Computed values

With DFT (r2SCAN), we obtain for Pb$_{4}$SeS$_{3}$(01$\bar{1}$8) surface (space group R$\bar{3}$m, No. 166) a surface energy per unit area of 0.24 J/m².
Calculations on the (102) surface of CaSiP2 (space group P41212) with DFT (r2SCAN) (remark: may be polar) yield a surface energy per unit area of 0.79 J/m².
With r2SCAN+rVV10, we obtain for the (31-3) surface of Mg7Tl5 (space group C2/m) a surface energy per unit area of 0.61 J/m².
Calculations on Sr$_{8}$GaAl$_{11}$O$_{24}$Se$_{2}$(111) surface (space group P$\bar{4}$, No. 81) with DFT (r2SCAN) (remark: may be polar) yield a surface energy per unit area of 1.33 J/m².
Calculations on V$_{3}$BO$_{6}$(100) surface (space group Pnma, No. 62) with r2SCAN+U yield a surface energy per unit area of 1.37 J/m².
With DFT (r2SCAN), we obtain for the (114) surface of Lu2CoGa4Ge2 (space group I4/mmm) (no spin) a surface energy per unit area of 1.18 J/m².
Calculations on Ta$_{3}$Fe$_{3}$AlSi$_{5}$(112) surface (space group Immm, No. 71) with DFT (r2SCAN) yield a surface energy per unit area of 2.32 J/m².
Calculations on Pt$_{5}$SiSb(113) surface (space group P4/mmm, No. 123) with DFT (r2SCAN) yield a surface energy per unit area of 1.32 J/m².
With DFT (r2SCAN), we obtain for the (111) surface of Ba8MgZn15O24 (space group Fmm2) a surface energy per unit area of 0.93 J/m².
With r2SCAN+rVV10, we obtain for a (101)-oriented surface of realgar (As$_{4}$S$_{4}$) a surface energy per unit area of 0.19 J/m².
Calculations on Tb$_{5}$Se$_{6}$(101) surface (space group C2/m, No. 12) with r2SCAN+rVV10 yield a surface energy per unit area of 0.73 J/m².
With r2SCAN+rVV10, we obtain for La$_{5}$Sb$_{4}$Te(103) surface (space group Immm, No. 71) a surface energy per unit area of 0.86 J/m².
Calculations on delta-AuSn(10$\bar{1}$1) surface with RPBE yield a surface energy per unit area of 0.41 J/m².
With r2SCAN+rVV10, we obtain for CO(110) surface (space group Pnma, No. 62) a surface energy per unit area of 0.06 J/m².
With r2SCAN+rVV10, we obtain for Ag$_{2}$SnSe$_{3}$(010) surface (space group Cc, No. 9) a surface energy per unit area of 0.54 J/m².
Calculations on PbTb2Te4(001) (space group P2/m) with r2SCAN+rVV10 yield a surface energy per unit area of 0.30 J/m².
With r2SCAN+rVV10, we obtain for FeVTe$_{3}$(100) surface (space group P2$_{1}$/m, No. 11) a surface energy per unit area of 0.18 J/m².
With DFT (r2SCAN), we obtain for the (010) surface of GdMg2Au (space group Cmcm) a surface energy per unit area of 1.01 J/m².
With r2SCAN+U, we obtain for the (110) surface of Ba5Co4MnO14 (space group P21) a surface energy per unit area of 0.72 J/m².
With DFT (r2SCAN), we obtain for cubic Laves phase HoRh$_{2}$(311) surface a surface energy per unit area of 1.96 J/m².
Calculations on Rb$_{3}$GeSe$_{3}$(210) surface (space group C2/c, No. 15) with r2SCAN+rVV10 yield a surface energy per unit area of 0.41 J/m².
Calculations on SrInBi(001) surface (space group Pnma, No. 62) with r2SCAN+rVV10 yield a surface energy per unit area of 0.56 J/m².
Calculations on the (110) surface of NiRh14 (space group P42/mnm) with DFT (r2SCAN) yield a surface energy per unit area of 2.02 J/m².
With DFT (r2SCAN), we obtain for La$_{24}$In$_{7}$SbO$_{48}$(021) surface (space group Cm, No. 8) a surface energy per unit area of 0.77 J/m².